Q: What does DFT-r2SCAN give for TiSc2K2S6 (space group C2/m, #12)?
A: The quadrupole coupling size (Sc) is 1.46 MHz, the highest NQR line (Sc) is 0.310 MHz, the field gradient Vzz (Ti) is -0.39 ×10²¹ V/m², the field gradient's asymmetry (Ti) is 0.96, the quadrupole coupling size (Ti) is 2.34 MHz and the highest NQR line (Ti) is 0.451 MHz.

Task: estimate the r2SCAN+U+rVV10 result for (NH4)2Ni(SO4)2·6H2O (space group P21/c).
Answer: nearest neighbours (H–O) 0.98 Å, nearest neighbours (N–H) 1.02 Å, nearest neighbours (S–O) 1.47 Å and nearest neighbours (Ni–O) 2.04 Å

Q: What does r2SCAN+rVV10 give for K2TeS3 (space group P21/c)?
A: The mean Bader basin volume (K) is 21.7 Å³, the mean Bader basin volume (Te) is 28.7 Å³ and the mean Bader basin volume (S) is 37.5 Å³.

Task: estimate the DFT-r2SCAN result for Ta3ZnMg4N8 (space group R-3m, #166).
Answer: interband ε2 (3 eV) 5.7 and interband ε2 (5 eV) 3.0